DFT results

rock salt CdS in Fm-3m, (001) face, slab thickness = 8.1 Å | hybrid DFT (HSE06) | calculated band-gap energy 0.87 eV [experiment: bulk CdS (hexagonal (greenockite)): band gap 2.42 eV (direct)]
ordered Hf0.5Zr0.5Se2 in C2/m, free-standing 2D crystal, 3 monolayers | DFT (PBEsol) | calculated band-gap energy 0.19 eV
ordered Hg0.5Zn0.5Te in R3m, (11-20) face, slab thickness = 8.8 Å | DFT-LDA | calculated band-gap energy 1.08 eV
InNaSeTe in C2/m, (100) face, slab thickness = 12.0 Å | HSE06@PBE | calculated band-gap energy 2.41 eV
InGaO3 in R-3 | DFT (PBE) | calculated band-gap energy 1.74 eV [experiment: InGaO3 (β-Ga2O3 type, C2/m): band gap 3.3 eV (approximate)]
ZnCd2S3 in I-4m2 | r²SCAN+D3(BJ) | calculated band-gap energy 1.71 eV
beta-Ga2O3, (100) face, slab thickness = 11.9 Å | HSE06@PBE | calculated band-gap energy 3.97 eV [experiment: bulk Ga2O3 (β, C2/m): optical gap 4.7 eV (single crystal, (100) face, UV transmission)]
Al6SbP2As3 in P31m, (10-10) face, slab thickness = 6.0 Å | PW91 | calculated band-gap energy 0.88 eV
wurtzite CuCl in P6_3mc | hybrid DFT (HSE06) | calculated band-gap energy 2.38 eV [experiment: CuCl (zincblende, F-43m): band gap 3.42 eV (4 K, exciton absorption series)]
GeSi2 in P3m1, (11-20) face, film thickness: 5.8 Å, termination: H | hybrid DFT (HSE06) | calculated band-gap energy 2.16 eV
TiTl2F6 in P-3m1 | PBE0 | calculated band-gap energy 6.01 eV
PtTe2, (10-10)-oriented film, about 10 Å thick, with selenium in place of the outermost tellurium | DFT (PBEsol) | calculated band-gap energy 0.00 eV
NiPtCo in Imm2, (010) face, slab thickness = 8.9 Å | DFT (PBE) | calculated band-gap energy 0.00 eV
Mn2Cu4SiGeS8 in Pm | HSEsol | calculated band-gap energy 1.95 eV
TaAsBr in R3m, sheet, 2 layers | PBE+rVV10L | calculated band-gap energy 0.00 eV
As2Te3 in C2/m, free-standing 2D crystal, layer number N = 1 | PBEsol+D3 | calculated band-gap energy 0.68 eV [experiment: bulk As2Te3 (C2/m): band gap 1.0 eV (298 K)]